Task: estimate the rev-vdW-DF2 result for Si2Cl6 adsorbed on a PtSi(011) slab (axes b < a < c), Si-terminated and precovered with 5.1 F per nm² (1.58 nm² cell) (remark: this method missed its lab check on clean surfaces).
Answer: ΔE_ads (negative for stable adsorption) -0.42 eV and coverage-induced change in adsorption energy from the clean surface (positive if weaker) 0.09 eV

Task: estimate the RPBE//rev-vdW-DF2 result for CO adsorbed on Ru/Si-terminated CsCl-type RuSi(110) precovered with 12.3 O per nm² (0.97 nm² cell) (remark: the same calculation in rev-vdW-DF2 missed its lab check on clean surfaces; the surface itself rearranges; the layer rearranges into a lower form than its reference; the search may have missed a lower arrangement of the layer; may include a further rebuilding of the surface).
Answer: ΔE_ads (negative for stable adsorption) -0.62 eV and coverage-induced change in adsorption energy from the clean surface (positive if weaker) 0.77 eV

Q: What does rev-vdW-DF2 give for Al(CH3)3/RuAl(110) with mixed Al/Ru termination (remark: this method missed its lab check)?
A: The ΔE_ads (negative for stable adsorption) is -1.85 eV and the energy of formation from Al(s), CH4(g) and H2(g) is 0.16 eV.

Q: What does RPBE-D3//r2SCAN+rVV10 give for CH4 adsorbed on Cl-terminated Ge(111), with one Cl on each top Ge atom (coverage 0.80 per nm², intact) (remark: not checked against measurements)?
A: The binding energy to the surface (negative if bound) is -0.11 eV.

Task: estimate the HSE06-D3//r2SCAN+rVV10 result for MeOH adsorbed on amorphous Si3N4 with 4.3 F and 4.3 NH per nm² (coverage 0.86 per nm², intact) (remark: not checked against measurements; one small patch, and a learned potential made the glass; the surface is metastable, as it has a lower form).
Answer: binding energy to the surface (negative if bound) -0.64 eV

Task: estimate the rev-vdW-DF2 result for H2O on Ru(10-15) with 5.9 preadsorbed C2H5 per nm² (1.35 nm² cell) (remark: this method missed its lab check on clean surfaces; the layer has a lower arrangement that the search missed; the search may have missed a lower arrangement of the layer).
Answer: ΔE_ads (negative for stable adsorption) -0.34 eV

Q: What does vdW-DF2 give for MgCp2 adsorbed on bare Cu (100) (coverage 0.99 per nm², intact) (remark: the same calculation in r2SCAN+rVV10 missed its lab check; at best metastable, as a reacted form is lower in r2SCAN+rVV10)?
A: The binding energy to the surface (negative if bound) is -0.54 eV.

Task: estimate the RPBE-D3//r2SCAN+rVV10 result for Mo(CO)6 adsorbed on Cl-terminated Si(111), with one Cl on each top Si atom (coverage 0.87 per nm², intact) (remark: not checked against measurements).
Answer: binding energy to the surface (negative if bound) -0.31 eV

Q: What does HSE06-D3//r2SCAN+rVV10 give for iPrOH adsorbed on bare In0.5Ga0.5As(110) (coverage 0.69 per nm², intact) (remark: the same calculation in r2SCAN+rVV10 missed its lab check; the alloy is an ordered stand-in)?
A: The binding energy to the surface (negative if bound) is -1.15 eV.

Task: estimate the rev-vdW-DF2//r2SCAN+rVV10 result for GaMe3 adsorbed on fluorinated wurtzite ZnO(0001), with 5.6 bridging F per nm² (coverage 0.92 per nm², intact) (remark: not checked against measurements; the slab has an unscreened polarization field).
Answer: binding energy to the surface (negative if bound) -0.93 eV

Task: estimate the rev-vdW-DF2//r2SCAN+rVV10 result for CO2 adsorbate on bixbyite Y2O3(111) bearing 3.1 bridging F per nm² from fluorination (coverage 0.52 per nm², intact) (remark: not checked against measurements).
Answer: binding energy to the surface (negative if bound) -1.04 eV

Task: estimate the optB88-vdW//rev-vdW-DF2 result for SiCl2 adsorbed on Si-terminated Mo3Si(110) precovered with 11.8 O per nm² (1.35 nm² cell) (remark: the same calculation in rev-vdW-DF2 missed its lab check on clean surfaces; the surface itself rearranges; the layer rearranges into a higher form than its reference, and a lower one may exist; the layer has a lower arrangement that the search missed).
Answer: ΔE_ads (negative for stable adsorption) -1.85 eV and coverage-induced change in adsorption energy from the clean surface (positive if weaker) 0.48 eV

Q: What does optB88-vdW//rev-vdW-DF2 give for SiH4 adsorbed on Ni/Si-terminated NiSi(111) precovered with 1.7 CH2CHCH2 per nm² (1.16 nm² cell) (remark: the same calculation in rev-vdW-DF2 missed its lab check on clean surfaces; it may split as it lands)?
A: The ΔE_ads (negative for stable adsorption) is -0.21 eV.

Q: What does HSE06-D3//r2SCAN+rVV10 give for HNMe2 adsorbed on α-cristobalite SiO2(101) with 4.9 OCH3 per nm² (coverage 0.61 per nm², intact) (remark: not checked against measurements; distant slab atoms move, so it may depend on the cell's size)?
A: The binding energy to the surface (negative if bound) is -0.38 eV.

Q: What does RPBE-D3//r2SCAN+rVV10 give for W(NtBu)2(NMe2)2 adsorbed on hydroxylated rutile SnO2(110), with 4.7 terminal OH and 4.7 bridging OH per nm² (coverage 0.58 per nm², intact) (remark: not checked against measurements; the gap nearly closes, so it's sensitive to the cell and method; depends on the slab's thickness; at best metastable, as a reacted form is lower in r2SCAN+rVV10)?
A: The binding energy to the surface (negative if bound) is -0.95 eV.

Task: estimate the optB88-vdW//rev-vdW-DF2 result for Rh(hfac)(CO)2 adsorbed on Rh(211) precovered with 5.6 CO per nm² (1.78 nm² cell, hfac: hexafluoroacetylacetonate) (remark: the same calculation in rev-vdW-DF2 missed its lab check on clean surfaces).
Answer: ΔE_ads (negative for stable adsorption) -2.55 eV

Task: estimate the rev-vdW-DF2 result for Al(C2H5)3 adsorbed on Al-terminated γ-TiAl(110) precovered with 6.6 C2H5 per nm² (1.37 nm² cell) (remark: this method missed its lab check on clean surfaces; the surface itself rearranges; an adsorbed state may be short-lived; may include a further rebuilding of the surface).
Answer: ΔE_ads (negative for stable adsorption) -0.66 eV

Task: estimate the optB88-vdW//rev-vdW-DF2 result for CO2 adsorbed on Al-terminated NiAl(100) (remark: the same calculation in rev-vdW-DF2 missed its lab check).
Answer: ΔE_ads (negative for stable adsorption) -2.22 eV and E_form (ref. H2O(g), CH4(g), H2(g)) -0.35 eV

Q: What does r2SCAN+rVV10//rev-vdW-DF2 give for Si2H6 on I/Mo(110) at an I precoverage of 5.3 atoms/nm² (1.12 nm² cell) (remark: the same calculation in rev-vdW-DF2 missed its lab check on clean surfaces; an adsorbed state may be short-lived; only a state on top of the layer, and a chemisorbed one may have been missed; it may split as it lands)?
A: The ΔE_ads (negative for stable adsorption) is -0.28 eV.

Task: estimate the r2SCAN+rVV10//rev-vdW-DF2 result for H2 adsorbed on Si-terminated tetragonal WSi2(112) precovered with 9.6 N per nm² (1.24 nm² cell) (remark: the same calculation in rev-vdW-DF2 missed its lab check on clean surfaces; the surface itself rearranges; the layer rearranges into a lower form than its reference; may include a further rebuilding of the surface).
Answer: ΔE_ads (negative for stable adsorption) -0.10 eV and coverage-induced change in adsorption energy from the clean surface (positive if weaker) -0.04 eV

Q: What does rev-vdW-DF2 give for CH3CH2OH on Ir(111) with 2.9 preadsorbed PF3 per nm² (1.03 nm² cell) (remark: this method missed its lab check on clean surfaces)?
A: The ΔE_ads (negative for stable adsorption) is -0.84 eV and the coverage-induced change in adsorption energy from the clean surface (positive if weaker) is -0.06 eV.

Task: estimate the optB88-vdW//rev-vdW-DF2 result for the SiH3Cl adsorbate on the Si termination of NiSi2(111) with an existing CO adlayer (7.8 CO nm⁻²) (1.15 nm² cell) (remark: the same calculation in rev-vdW-DF2 missed its lab check on clean surfaces; the surface itself rearranges; the layer rearranges into a lower form than its reference; an adsorbed state may be short-lived; the layer has a lower arrangement that the search missed; the layer is metastable).
Answer: ΔE_ads (negative for stable adsorption) -0.49 eV and coverage-induced change in adsorption energy from the clean surface (positive if weaker) -0.13 eV

Task: estimate the RPBE//rev-vdW-DF2 result for Co(iPr-dad)2 adsorbed on Si-terminated CoSi2(111) precovered with 16.1 Si per nm² (1.49 nm² cell, iPr-dad: 1,4-diisopropyl-1,4-diazabutadiene) (remark: the same calculation in rev-vdW-DF2 missed its lab check on clean surfaces).
Answer: ΔE_ads (negative for stable adsorption) 0.40 eV

Task: estimate the ωB97M-V//r2SCAN+rVV10 result for (benzene)(1,3-cyclohexadiene)ruthenium adsorbed on bare Cu2O(111) (coverage 0.81 per nm², intact) (remark: not checked against measurements; partly dissociated, with a bond stretched by over 18%; the surface is metastable, as it has a lower form).
Answer: binding energy to the surface (negative if bound) -1.64 eV

Task: estimate the HSE06-D3//r2SCAN+rVV10 result for MoO2Cl2 adsorbed on hydroxylated monoclinic ZrO2(-111), with 2.3 terminal OH, 2.3 bridging OH and 2.3 H2O per nm² (coverage 0.75 per nm², intact) (remark: not checked against measurements; a bond of the surface opens).
Answer: binding energy to the surface (negative if bound) -2.30 eV

Q: What does rev-vdW-DF2//r2SCAN+rVV10 give for N2O on an aminated monoclinic HfO2(001) slab with 3.8 bridging NH2 and 3.8 bridging OH per nm² (coverage 0.95 per nm², intact) (remark: not checked against measurements; the surface is metastable, as it has a lower form)?
A: The binding energy to the surface (negative if bound) is -0.26 eV.

Task: estimate the optB88-vdW//rev-vdW-DF2 result for Al(CH3CH(CH2)CH3)2(hfac) adsorbed on Al/Cu-terminated η2-CuAl(001) (axes b < c < a) (hfac: hexafluoroacetylacetonate) (remark: the same calculation in rev-vdW-DF2 missed its lab check).
Answer: ΔE_ads (negative for stable adsorption) -3.38 eV and E_form (ref. Al(s), CH4(g), H2O(g), HF(g), H2(g)) 9.11 eV

Q: What does RPBE//rev-vdW-DF2 give for Al(C2H5)2(EtCp) adsorbed on Al-terminated Ni2Al3(10-11) (remark: the same calculation in rev-vdW-DF2 missed its lab check; an adsorbate's ring lies on the surface, and has nearly left its metal)?
A: The ΔE_ads (negative for stable adsorption) is -0.51 eV and the energy of formation from Al(s), CH4(g) and H2(g) is 10.74 eV.

Task: estimate the RPBE//rev-vdW-DF2 result for adsorbed SiHCl3 on iPr-dad-precovered (0.6 nm⁻²) Co/Si-terminated CoSi(100) (1.56 nm² cell, iPr-dad: 1,4-diisopropyl-1,4-diazabutadiene) (remark: the same calculation in rev-vdW-DF2 missed its lab check on clean surfaces).
Answer: ΔE_ads (negative for stable adsorption) -0.58 eV

Q: What does rev-vdW-DF2//r2SCAN+rVV10 give for Ru(EtCp)2 adsorbed on bare GaAs(110) (coverage 0.74 per nm², intact) (remark: the same calculation in r2SCAN+rVV10 missed its lab check)?
A: The binding energy to the surface (negative if bound) is -0.72 eV.

Task: estimate the r2SCAN+rVV10 result for acetylacetone (enol) adsorbed on GaN(0001), with three Cl for every four top Ga atoms (coverage 0.95 per nm², intact) (remark: not checked against measurements; the slab has an unscreened polarization field).
Answer: binding energy to the surface (negative if bound) -0.48 eV

Q: What does vdW-DF2 give for AlEt3 adsorbed on θ-TaN(0001), with a full layer of NH in the places of the next N (coverage 1.12 per nm², intact) (remark: not checked against measurements; an idealized termination; counts from the monomer, though the vapour can be largely dimers)?
A: The binding energy to the surface (negative if bound) is -0.47 eV.